Calculated properties

When the reaction Ga* + CH3CN(g) → Ga(CH3CN)* at a top Ga atom (originally bonded to 3 F and 2 O) on fluorinated β-Ga$_2$O$_3$ (010) surface with an F coverage of 11.6 nm⁻² (periodic surface cell, 1.37 nm² in area) is calculated with r2SCAN+rVV10 (remark: not checked against measurements; the surface is metastable, as it has a lower form), the reaction energy ΔE for taking up the ligand is -1.55 eV.

We ran r2SCAN+rVV10 on an otherwise bare amorphous InGaZnO$_4$ slab carrying 7.7 adsorbed HCl per nm² (periodic surface cell, 1.16 nm² in area) (remark: a rebuilt layer, which a real surface needn't reach; one patch of a glass that a learned potential made) and found that its vacuum potential energy step change from the unmodified surface, relative to the deep-slab potential is 0.03 eV.

We ran r2SCAN+rVV10 on a surface O atom (bonded to H, and to Al of the adsorbate; 0.4 Å below the adsorbate-free surface's top heavy atom) beside reacted AlMe3 (split into C2H7AlO (with OH from the slab, on O) and CH3 (on Si)) on Si(100)-(2×1), with one OH and one H on each dimer, and every OH on the same side of the row (coverage 0.85 per nm²) (remark: other products may be lower) and found that its oxygen–hydrogen bond length is 0.96 angstrom and its O–Al(ads) bond length is 1.75 angstrom.

When the removal of one surface atom as MoF6(g) on initially bare Mo(100), after adsorbing 15.2 F per nm² (0.79 nm² cell) is calculated with RPBE//r2SCAN+rVV10 (remark: not checked against measurements; an upper bound; r2SCAN+rVV10's magnetism here may be an artefact), the lowest removal energy found among the sites, with any ligands supplied by the surface is 2.03 eV.

When the reaction HfCl4 → HfCl3* + Cl* at a full inhibitor layer of butanethiol (bound by BuSH → C4H9S* + ½ H2; 5.6 per nm²) on clean TiN (100) facet (1.78 nm² of surface per supercell) is calculated with r2SCAN+rVV10 (remark: not checked against measurements; other bonds change too; the inhibitors move aside, over an unknown barrier; the reference layer relaxed to a lower form), the reaction energy to the adsorbed products, relative to the separated reactants is 0.54 eV.

We ran PBEsol ΔSCF on r2SCAN+rVV10 geometries on a C atom (in CH3; bonded to 3 H, and to O of the surface) of reacted CH2 (turned into CH3 (with H from the slab, on O)) on a-SiO$_2$ (4.1 OH/nm²) (adsorbed at an areal density of 0.69/nm²) (remark: not checked against measurements; one small patch, and a learned potential made the glass; the surface is metastable, as it has a lower form; other products may be lower) and found that its C 1s BE shift from C with 4 bonded H neighbors in CH$_4$ vapor is 1.51 eV.

When an O self-interstitial neighboring an O self-interstitial in cubic Y$_2$O$_3$ (ground-state configuration in each charge state) is calculated with DD-r2SCAN (remark: the supercell may bias an open shell's anisotropy; not checked against measurements), the minimum dE_f/dε over defect orientations for biaxial tensile strain in the (001) plane, q = +1, E$_F$ at the VBM is -208 meV/%, the upper bound over defect orientations of the formation energy change per unit tensile biaxial strain in the (001) plane, charge +1, Fermi level at VBM is -131 meV/%, the strain sensitivity of the defect formation energy under [110] uniaxial tensile stress, signed minimum over orientations (q = +1, Fermi level at VBM) is -149 meV/% and the maximum strain derivative of the defect formation energy over orientations, uniaxial tension along [110], charge state +1, Fermi level at the VBM is -9 meV/%.

We ran ωB97M-V//PBE0-D3(BJ) on the gas-phase reaction [Mg(NHtBu)2]2 → 2 Mg(NHtBu)2 (remark: not checked against measurements) and found that its enthalpy of dissociation at 298 K is 257.2 kJ mol⁻¹, its reaction Gibbs energy, Δ$_r$G, at T = 298 K and p = 1 bar is 189 kJ mol⁻¹, its reaction Gibbs energy, Δ$_r$G, at T = 500 K and p = 1 bar is 141 kJ mol⁻¹ and its reaction Gibbs energy, Δ$_r$G, at T = 700 K and p = 1 bar is 94 kJ mol⁻¹.

We ran ωB97M-V/C-PCM//B3LYP-D4 on the oxidative attack of H$_2$O$_2$ on the Si–Si bond of SiH(SiH$_3$)F–SiH$_3$ (a cluster representing silicon) in water (with 3 extra water molecules treated explicitly, 1 mol L⁻¹ etchant, oxidation via a multistep mechanism) (remark: this method missed its lab check) and found that its Gibbs free energy of association of the separated reactants into the reactant complex at 25 °C is 22.2 kJ mol⁻¹, its Gibbs energy of the addition intermediate at 25 °C measured from the isolated reactants is 51.7 kJ mol⁻¹, its G$_{rel}$ of TS2 (Si–O formation + Si–Si scission + O–O scission + H transfer, 25 °C, zero at isolated reactants) is 83.8 kJ mol⁻¹ and its G(product complex) − G(separated reactants) at 25 °C is -506.7 kJ mol⁻¹.

When one added water molecule (whole or as two hydroxyls) in amorphous In-Ga-Zn oxide (In:Ga:Zn = 5:1:6) (mean over sites beside voids, Fermi level at the conduction band minimum, against water vapour) is calculated with HSE06 hybrid DFT (remark: a learned potential made the glass; not checked against measurements, and a related check on crystals missed; without dispersion), the formation energy (charge 0, as two hydroxyls) is -0.88 eV and the formation energy (charge 0, as a whole molecule) is -0.36 eV.

When Ru on Al's site in α-Al2O3 (R-3c) (in its lowest form at each charge) is calculated with DD-r2SCAN (remark: the supercell may bias an open shell's anisotropy; not checked against measurements), the lowest principal value of the elastic dipole tensor for q = +1, E$_F$ = E$_{VBM}$ (positive = expansive) is 6.2 eV, the middle of the three eigenvalues of the elastic dipole P, charge state q = +1, Fermi level pinned at the VBM, P > 0 for expansion is 8.8 eV and the largest elastic dipole eigenvalue at charge +1, Fermi energy at the valence-band maximum (positive if the lattice expands) is 15.6 eV.

We ran optB88-vdW//rev-vdW-DF2 on the reaction 1/2 [NiCl2]2(g) + 8 SiH2Cl2(g) → NiSi2(s) + 6 SiHCl3(g) + 5 H2(g) (remark: this method missed its lab check, putting depositions too far uphill) and found that its electronic contribution to the reaction energy is -3.68 eV, its reaction Gibbs energy at 200 °C with all gaseous species at partial pressures of 1 bar is -4.51 eV, its reaction Gibbs energy at 300 °C with all gaseous species at partial pressures of 1 bar is -4.65 eV and its reaction Gibbs energy at 400 °C with all gaseous species at partial pressures of 1 bar is -4.79 eV.

We ran HSE06 ΔSCF on an Al atom (bonded to 5 O at 1.76 to 1.90 Å; 4.4 Å from the defect's centre; 0.3 Å into the amorphous Al2O3 from the interface) at interstitial H (charge +1; 1.6 Å into the amorphous Al2O3 from the interface) in a stack of amorphous ZrO2 on amorphous Al2O3 (remark: atoms' shifts narrowly missed their lab check; one small model of the interface; the frozen core made Al's shifts 12% off in test molecules) and found that its Al 2p BE shift vs. the same atom without the defect is 0.26 eV.

When polar orthorhombic HfO$_2$ (space group 29) with cation-site Ca at 3.12% and compensating O vacancies on 1.56% of the O sublattice (Hf$_{31}$CaO$_{63}$ SQS (one configuration), (001) film, in-plane strain -2% biaxial, single domain, long axis labelled 1, polarization axis labelled 3 with its sense taken from the fluorite parent) is calculated with r2SCAN+rVV10 (remark: not checked against measurements), the effective piezoelectric coefficient d$_{33}$,f of a clamped film along the film normal is -1.78 pm/V.

We ran r2SCAN+rVV10//rev-vdW-DF2 on the reaction Si(CH3)2(OC(CF3)(CHC(CF3)(O)))* → hfac* + Si(CH3)2* on Ir(111) (hfac: hexafluoroacetylacetonate) (remark: the same calculation in rev-vdW-DF2 missed its lab check) and found that its activation energy from the adsorbed reactant is 0.84 eV.

When PdSr$_2$ (Pnma) (r2SCAN cell and atomic positions, with c > a > b) is calculated with PBEsol + Boltzmann transport with a constant mean free path (remark: the same calculation in r2SCAN missed its lab check), the ordinary R$_H$ (B ∥ a, B → 0, 295 K) is -6.62 ×10⁻¹⁰ m³/C, the weak-field ordinary Hall coefficient at 295 K with the magnetic field along the b axis is -7.87 ×10⁻¹⁰ m³/C, the ordinary Hall resistivity per unit field ρ$_H$/B at 295 K for weak B along c (negative for electron-like conduction) is -23.6 ×10⁻¹⁰ m³/C and the direction-averaged ordinary low-field Hall coefficient R$_H$ at 295 K (negative for electrons) is -12.7 ×10⁻¹⁰ m³/C.